## theta-aluminum oxide (space group C2/m, No. 12), complex of F at the O position and Mg at the Al position (FO–MgAl), charge -1, spin 1/2, on the O site with 3 Al at a mean 1.83 Å and the Al site with 6 O at a mean 1.93 Å, about C1 symmetry, nucleus: O with 3 Al at 1.77 to 1.80 Å, 1.77 Å from the atom with the most spin
HSE06 results
remark: this charge is never the stable one
¹⁷O principal hyperfine coupling constant (smallest in magnitude): -149 MHz
¹⁷O principal hyperfine coupling constant (middle by magnitude): -151 MHz
largest-magnitude principal value of the ¹⁷O hyperfine tensor: -185 MHz
A_iso^core(¹⁷O): 6.51 MHz

## bilayer GaSe-structure Ga2SSe in AbbA CbbC stacking with Se faces meeting at the interface (S-Ga-Ga-Se below, Se-Ga-Ga-S above), sites labeled bottom to top, uppercase for anions and lowercase for cations
optB86b-vdW results
remark: not checked against measurements
interlayer shear mode (SM) frequency for rigid layers: 13.7 cm^-1
rigid-layer breathing mode frequency: 26.1 cm^-1

## iridium (space group Fm-3m, No. 225), isolated 5.01 nm thick (100) slab, 26 atomic layers thick, [001] transport direction, T = 300 K
RPBE on rescaled r2SCAN geometries results
remark: not checked against measurements
ballistic conductance per unit width at E − EF = -0.2 eV: 107 G₀/nm
ballistic conductance per unit width at E − EF = -0.1 eV: 108 G₀/nm
ballistic conductance per unit width at E − EF = +0.1 eV: 113 G₀/nm
ballistic conductance per unit width at E − EF = +0.2 eV: 115 G₀/nm

## the reaction Ru(cyclo[C(CH2CH3)CCHCHCH])(dmpd)* → Ru(dmpd)* + cyclo[C(CH2CH3)CCHCHCH]* on Ru(10-15), dmpd: 2,4-dimethylpentadienyl
harmonic transition-state theory on RPBE//rev-vdW-DF2 results
remark: an adsorbate's ring lies on the surface, and has nearly left its metal
200 °C forward rate constant, log10(k/s⁻¹): 8.3
300 °C forward rate constant, log10(k/s⁻¹): 9.2
400 °C forward rate constant, log10(k/s⁻¹): 9.9

## niobium phosphide (space group I41md, No. 109), isolated 0.67 nm thick (100) slab, thickness: 4 atomic layers, top-side adsorbate: ordered Cl at 2.6 atoms/nm², temperature: 300 K, transport direction: [001]
r2SCAN results
remark: not checked against measurements
conductance per unit width in the ballistic limit: 1.92 G₀/nm
ballistic conductance per unit area: 0.222 ×10¹⁵ S/m²
per-area ballistic conductance ratio (G/A)/(G/A)_bulk: 8.79
conductivity ratio σ/σ_bulk assuming equal, constant relaxation times: 6.80
ballistic conductance relative to the clean film along the same crystal direction: 0.805

## film of Hf0.5Zr0.5O2 on SiO2-covered Si(001), interstitial H (charge -1; 1.6 Å into the amorphous Hf0.5Zr0.5O2 from the SiO2/Hf0.5Zr0.5O2 interface nearest the channel's lower face; nearest its centre are H at 0.0 Å, Hf at 1.8 Å and O at 2.4 Å) in a stack
PBEsol on HSE06 geometries results
remark: atoms' shifts narrowly missed their lab check; one small model of the interface; includes a wider rearrangement of the stack
O 1s ΔBE due to the defect (initial state, single atom, r = 2.6 Å from the defect centre): 0.10 eV
initial-state contribution to the defect-induced O 1s binding-energy shift ΔEB of an individual atom 2.8 Å from the defect center (algebraically lower of 2 distinct shifts at that distance): -0.16 eV
initial-state O 1s core-electron binding energy shift (ΔCEBE) induced by the defect on one atom lying 2.8 Å from its centre, the higher in value of 2 classes at that radius: 0.05 eV
Si 2p ΔBE due to the defect (initial state, single atom, r = 2.9 Å from the defect centre): -0.31 eV
Zr 3d ΔBE due to the defect (initial state, single atom, r = 3.3 Å from the defect centre): -0.08 eV
O 1s ΔBE due to the defect (initial state, single atom, r = 3.3 Å from the defect centre): 0.04 eV

## Ge at the Σ13 (320)[001] symmetric tilt grain boundary in fcc Cu, one solute atom per 0.69 nm²
RPBE results
remark: only its sign in r2SCAN was checked against measurements
change in ideal work of separation per segregant atom, Rice-Wang thermodynamic model, segregant remaining at its as-fractured site (negative if embrittling): -0.46 eV

## gas-phase abstraction NbH3Cp2 + CH3 → NbH2Cp2 + CH4
ωB97X-D3(BJ) results
C-H distance (new bond, second product): 1.10 Å
C-H Mayer BO (bond formed, product 2): 1.00
Hirshfeld charge on C in the second product: -0.17 e